Pb2ZrTiO6 (space group R3m)
functional: r2SCAN meta-GGA
calculated lowest direct band-gap energy E<sub>dir</sub>: 3.158 eV

triclinic H<sub>2</sub>TeO<sub>3</sub> (space group P1, no. 1), under an applied pressure of 5 GPa
functional: r2SCANh
calculated lowest direct band-gap energy E<sub>dir</sub>: 4.703 eV

orthorhombic CuGaAsCl (space group I2<sub>1</sub>2<sub>1</sub>2<sub>1</sub>, no. 24), -2.4% (100) biaxial strain, out-of-plane dimension fixed
functional: PBE+D2
calculated lowest direct band-gap energy E<sub>dir</sub>: 0.428 eV

tetragonal LaYAl<sub>2</sub>O<sub>6</sub> (space group I-42m, no. 121), +1.6% strain along the [100] axis, no transverse cell relaxation
functional: DFT (PBE)
calculated lowest direct band-gap energy E<sub>dir</sub>: 3.689 eV

Ruddlesden–Popper Sr<sub>3</sub>Ti<sub>2</sub>O<sub>7</sub> (space group I4/mmm, no. 139)
functional: optB88-vdW
calculated lowest direct band-gap energy E<sub>dir</sub>: 2.190 eV

tetragonal Hf<sub>3</sub>ZrO<sub>8</sub> (space group I-42m, no. 121)
functional: DFT (PBE)
calculated lowest direct band-gap energy E<sub>dir</sub>: 4.515 eV

trigonal InAl<sub>2</sub>As<sub>3</sub> (space group P3m1, no. 156)
functional: GW (G₀W₀@LDA)
calculated lowest direct band-gap energy E<sub>dir</sub>: 1.181 eV

orthorhombic SrCaSn (space group Pnma, no. 62)
functional: HSE06@PBE
calculated lowest direct band-gap energy E<sub>dir</sub>: 0.662 eV